Simulation summary

Compound, Case, Functional, Remark, Minimum energy thermochemically required for the reaction at 0 K [eV]
gas-phase dissociative electron attachment e⁻ + MoCp2(OH) → MoCp2⁻ + OH, -, r2SCAN-D4//ωB97X-D3(BJ), not checked against measurements, 2.68
gas-phase dissociative ionization e⁻ + InH2(NEt2) → InH(NEt2)⁺ + H + 2 e⁻, -, CCSD(T)//ωB97X-D3(BJ), not checked against measurements, 9.06
EI fragmentation IrH(PF3)4 + e⁻ → [PF3]⁺ + IrH(PF3)3 + 2e⁻ (gas phase), -, B2GP-PLYP-D3(BJ)//ωB97X-D3(BJ), not checked against measurements, 13.20
the gas-phase ion-pair formation e⁻ + TaOF3 → TaF3⁺ + O⁻ + e⁻, -, r2SCAN-D4//ωB97X-D3(BJ), not checked against measurements, 14.73
the gas-phase dissociative ionization e⁻ + SnCl4(SMe2) → SnCl3(SMe2) + Cl⁺ + 2 e⁻, -, r2SCAN-D4//ωB97X-D3(BJ), not checked against measurements, 16.35
dissociative electron capture by gaseous C2Cl4 to give CCl2CCl⁻ and atomic chlorine, parent molecule: tetrachloroethylene, r2SCAN-D4//ωB97X-D3(BJ), not checked against measurements, 1.24
dissociation of an isolated WClBr molecule into WCl and Br⁻ upon capture of a free electron, -, ωB97M-V//ωB97X-D3(BJ), not checked against measurements; a ground state's spin is unsure, 0.62
the gas-phase dissociative ionization e⁻ + GaMe(OSiMe3) → GaMe + OSiMe3⁺ (rearranged) + 2 e⁻, -, B2GP-PLYP-D3(BJ)//ωB97X-D3(BJ), not checked against measurements, 9.14
gas-phase reaction e + AcOH → OAc⁺ + H + 2e with rearrangement of the fragment ion, parent molecule: acetic acid, PBE0-D3(BJ)//ωB97X-D3(BJ), -, 12.30
the gas-phase ion-pair formation e⁻ + PBr2 → PBr⁺ + Br⁻ + e⁻, -, r2SCAN-D4//ωB97X-D3(BJ), not checked against measurements, 8.53
the gas-phase dissociative ionization e⁻ + HfPh(OMe)3 → HfPh(OMe)2 + OCH3⁺ (rearranged) + 2 e⁻, -, PBE0-D3(BJ)//ωB97X-D3(BJ), not checked against measurements, 12.51
gas-phase dissociative electron attachment e⁻ + InMe2(OtBu) → InMe2⁻ + OtBu, -, r2SCAN-D4//ωB97X-D3(BJ), not checked against measurements, 2.09
the gas-phase dissociative ionization e⁻ + GaFI → GaF⁺ + I + 2 e⁻, -, PBE0-D3(BJ)//ωB97X-D3(BJ), not checked against measurements, 11.38
dissociative ionization of gas-phase CoClBr2 by electron impact to give CoBr2⁺ + Cl + 2e⁻, -, CCSD(T)//ωB97X-D3(BJ), not checked against measurements; some of this molecule's thresholds have a large triples correction; a ground state's spin is unsure, 12.07
gas-phase dissociative electron attachment e⁻ + SeHMe → SeMe⁻ + H, -, ωB97M-V//ωB97X-D3(BJ), not checked against measurements, 1.47
the gas-phase dissociative ionization e⁻ + AlHEt → AlEt + H⁺ + 2 e⁻, -, CCSD(T)//ωB97X-D3(BJ), not checked against measurements, 15.57